Simulation summary

Compound & Symmetry & Case & Method & Result \\
\hline
Ta6CrMo5 & Immm & +3% biaxial strain in the (010) plane & PBEsol & density of states within about 0.4 eV of the Fermi level 0.818 states/eV per atom; energy relative to the unstrained cell 36.42 meV/atom; mean in-plane stress, positive in tension 11.64 GPa \\
triclinic C$_{10}$H$_{12}$P$_2$O$_4$ & P$\bar{1}$ & - & LDA & hole mass (harmonic mean over directions) 2.128 m_e \\
monoclinic Si & C2/m & under biaxial strain of +2.4% in the (010) plane & HSE06 & lowest optical phonon at the zone centre (negative if imaginary) 111.3 cm⁻¹ \\
Ga7P6Sb & R3m & - & r2SCAN & volume 21.4 Å³/atom \\
Pb3O4 & Pbam & +0.5% uniaxial strain along [100] & r2SCAN & electron effective mass 0.54 m_e \\
monoclinic In$_3$GaAl$_2$Sb$_5$P & Cm & - & PET-MAD-S 1.6 (machine-learned potential) & volume 30.3 Å³/atom \\
trigonal CaTiSeO$_6$ & P$\bar{3}$1c & - & SevenNet-0 (machine-learned potential) & transverse speed of sound in a polycrystal 3.408 km/s; elastic Debye temperature 490.1 K \\
orthorhombic La$_2$CuSn$_6$ intermetallic & Amm2 & (001) plane strained biaxially by +3%, remaining dimensions unchanged & PET-OMAD-S (machine-learned potential) & energy relative to the unstrained cell 18.49 meV/atom; mean in-plane stress, positive in tension 3.520 GPa \\
Al3B3N4As2 & P3m1 & -1% biaxial strain in the (0001) plane & LDA & density of states within about 0.4 eV of the Fermi level 0.097 states/eV per atom \\
cubic ZrCu$_4$Cd intermetallic & F$\bar{4}$3m & - & PBEsol & Poisson's ratio (Hill average) 0.295; longitudinal speed of sound in a polycrystal 5.162 km/s; transverse speed of sound in a polycrystal 2.786 km/s; elastic Debye temperature 383.9 K \\
tetragonal VNO$_5$ & P4/nmm & - & r²SCAN+D3(BJ) & volume 10.1 Å³/atom \\
orthorhombic Sr$_2$Rh$_2$Ni intermetallic & Immm & - & PET-OMat-S (machine-learned potential) & shear modulus (Hill average) 23.52 GPa; Young's modulus (Hill average) 63.05 GPa; Poisson's ratio (Hill average) 0.340; longitudinal speed of sound in a polycrystal 3.826 km/s; transverse speed of sound in a polycrystal 1.883 km/s; elastic Debye temperature 224.6 K \\